{"compound": "Zr4Al3", "space_group": "P6/mmm", "system": "complex of one Zr atom on an Al site and one Al vacancy", "method": "r2SCAN + transition-state theory with r2SCAN vibrations", "remark": "this method missed its lab check on diffusion in compounds; uses lower magnetic states in which it wasn't relaxed", "lg D of the defect itself, ⊥ c, 300 °C, D in cm² s⁻¹": -20.5}
{"compound": "methylated amorphous SiO2 as a model for SiOCH, with 2.8 Si–CH3 nm⁻² and 1.4 OH nm⁻²", "system": "reaction O-[C4H12NSi]* + Ta(NMe2)5 → O-Ta(NMe2)4* + [C4H12NSi]NMe2 (Ta(NMe2)5 = pentakis(dimethylamido)tantalum) at a full inhibitor layer of bis(dimethylamino)dimethylsilane (bound by SiMe2(NMe2)2 + H* → SiC4H12N* + C2H7N; 0.7 per nm²), 1.45 nm² surface unit cell, gas-phase pressure of 10 Pa", "method": "transition-state theory on r2SCAN+rVV10", "remark": "not checked against measurements; a higher saddle may lie on the way; from a constrained structure, not a true saddle; one patch of a glass that a learned potential made; the slab may have a lower form; with estimated vibrations", "log10 of the net rate per site in s⁻¹ at 150 °C, ignoring competing reactions": -30.4, "log10 of the net rate per site in s⁻¹ at 250 °C, ignoring competing reactions": -25.0, "log10 of the net rate per site in s⁻¹ at 350 °C, ignoring competing reactions": -21.2}
{"compound": "RuAl", "space_group": "Pm-3m", "system": "vacancy-assisted magnesium migration, substitutional on the Ru site, paired with V_Ru", "method": "r²SCAN", "magnesium Bader net charge in the minimum-energy state [e]": 1.56, "magnetic moment of Mg in the lowest-energy state [μB]": 0.0, "defect relaxation volume in the ground state [Å³]": 5.0, "closest Mg-Al contact in the lowest-energy structure [Å]": 2.72, "closest Mg-Ru contact in the lowest-energy structure [Å]": 2.87}
{"compound": "ordered Hf0.5Zr0.5O2", "space_group": "Pc", "system": "gold dopant on a hafnium site (Au_Hf), polar orthorhombic phase, Hf and Zr in alternate (001) planes, charge -3, atom: O with 2 Zr at 2.05 to 2.17 Å and 1 Hf at 2.07 Å, 2.4 Å from the defect", "method": "HSE06 ΔSCF on r2SCAN geometries", "remark": "such values missed their lab check", "O 1s XPS chemical shift vs. the equivalent site in the defect-free crystal [eV]": -1.19, "O 1s core-level shift with respect to the site-averaged pristine bulk value [eV]": -0.95}
{"compound": "Cu", "space_group": "Fm-3m", "system": "zinc replacing copper at the 60-degree (1/2)⟨110⟩ dislocation, 1/2⟨110⟩(111) slip system, dislocation line along ⟨110⟩, one defect every 7.6 Å along the dislocation", "method": "GGA-PBEsol", "Zn nearest-neighbour distance at the dislocation core [Å]": 2.46, "Löwdin Q(Zn), core site [e]": 0.78, "distance r from the core center, most stable site [Å]": 3.5, "ΔV/V (Voronoi) of its most favorable site in the clean core [%]": 5.9}
{"compound": "unpassivated silicon (100) in the p(2×2) tilted-dimer structure", "system": "P atom (bonded to 3 H, and to Si of the surface) of intact adsorbed PH3, adsorption density 0.85 nm⁻²", "method": "r2SCAN ΔSCF on r2SCAN+rVV10 geometries", "remark": "not checked against measurements", "P 2p3/2 XPS peak shift in binding energy, referenced to P with 3 bonded H neighbours in PH3 vapour [eV]": -0.06, "P 2p3/2 binding-energy shift excluding final-state relaxation, relative to P coordinated to 3 H in gaseous PH3 [eV]": 2.80, "core-hole screening part of the P 2p3/2 CLS relative to P coordinated to 3 H in an isolated PH3 molecule [eV]": -2.86}
{"compound": "S at the bcc Mo Σ9 (221)[1-10] symmetric tilt GB", "system": "solute concentration at the boundary of 1 atom/0.89 nm²", "method": "GGA-PBEsol", "remark": "the same calculation in r2SCAN missed its lab check", "lowest segregation energy, referenced to a substitutional site in bulk Mo (negative values favour segregation) [eV]": -2.39}
{"compound": "reaction ReO3H(g) + e⁻ → ReO3⁺(g) + H(g) + 2e⁻", "method": "PBE0-D3(BJ)//ωB97X-D3(BJ)", "remark": "not checked against measurements", "thermodynamic threshold energy at 0 K [eV]": 13.98}
{"compound": "AlN(10-10), with one NH2 on each top Al and one H on each top N", "system": "band of the bend of NH bonded to three Al (the lower in wavenumber of 2 such; 2 modes per cell) at the reacting site before the step N-H* + SiMe3(NMe2) → N-SiMe3* + HNMe2, 0.9 nm² cell", "method": "r2SCAN+rVV10", "ν̃_harm of the band's lowest-wavenumber component [cm⁻¹]": 941, "ν̃_harm of the band's highest-wavenumber component [cm⁻¹]": 946}
{"compound": "β-Si3N4", "space_group": "P63/m", "system": "Mg on Si's site", "method": "r²SCAN", "remark": "the spin is unsure; this charge state isn't settled", "Mg local moment for q = 0 (PAW sphere) [μB]": -0.01}
{"compound": "(O2)_i in a-InZnO (In:Zn = 1:3)", "method": "r²SCAN", "remark": "a learned potential made the glass; not checked against measurements, and a related check on crystals missed", "standard deviation over sites beside voids of the effective correlation energy U [eV]": 0.38}
{"compound": "SiBr3N(CH3)2* dissociation to N(CH3)2* + SiBr3* on NbSi2(10-12)-Si", "method": "harmonic transition-state theory on RPBE//rev-vdW-DF2", "remark": "the reactant is unbound in this method, so this means little", "log₁₀ of the forward rate constant k_f (s⁻¹) at 200 °C": -1.0, "log₁₀ of the forward rate constant k_f (s⁻¹) at 300 °C": 1.5, "log₁₀ of the forward rate constant k_f (s⁻¹) at 400 °C": 3.2}
{"compound": "a-SiC:H (42 at.% H, Si40C44H60)", "system": "reaction Si-H + HF → Si-F + H2 of one molecule with one Si-H bond, for one typical Si–H bond of length 1.51 Å, with Si bound to 1 H and 3 C and the departing H bound to 1 Si", "method": "rev-vdW-DF2 on r2SCAN+rVV10 geometries", "remark": "the same calculation in r2SCAN+rVV10 missed its lab check on reaction energies; the glass is a bond-switching model", "energy change on reaction (starting from the free gas and the empty glass, by-product lost to the gas phase, negative if energetically favoured) [eV]": -1.29}
{"compound": "shorted MIM capacitor with a wurtzite GaN(0001) dielectric and W(110) electrodes", "system": "8 cation planes thick, bcc W strained to fit the film, single domain, at the interface that the polarization points away from", "method": "r2SCAN+rVV10", "remark": "not checked against measurements; an interface reacted", "interface distance d from the film's terminal cations to the electrode's first atomic layer [Å]": 2.42, "rumpling of the electrode's first atomic plane [Å]": 0.35, "electrode Bader charge (half nearest the interface) [e/nm²]": 7.37, "average Bader charge of the film's outermost N atoms [e]": -1.51, "maximum vertical offset Δz of the film's N from its outermost cations (positive toward the electrode) [Å]": 2.56}
{"compound": "gaseous MoOCl(NEt2)", "system": "name: chloro(diethylamido)oxomolybdenum", "method": "binary-encounter-Bethe (BEB) theory on Hartree-Fock orbitals with an ωB97M-V threshold", "remark": "not checked against measurements; its ionization threshold is unsure; Hartree-Fock's electronic state may differ from DFT's; a ground state's spin is unsure", "peak electron-impact TICS [Å²]": 20.6, "electron energy at which the ionization cross section peaks [eV]": 79}
{"compound": "greenockite (CdS)", "system": "zirconium dopant on a cadmium site (Zr_Cd)", "method": "r2SCAN+rVV10 with HSE06 band edges + a polaron self-interaction correction", "remark": "such peaks were too low in GaN", "emission peak energy for radiative hole capture in charge state +1 [eV]": 1.40}